DFT results

PbRhF6 in R-3m | HSEsol | largest single-site spin moment (m_max) 0.746 μ_B
Lu2ScCuO6 in P-1 | SevenNet-0 (machine-learned potential) | mean atomic volume 11.9 A^3/atom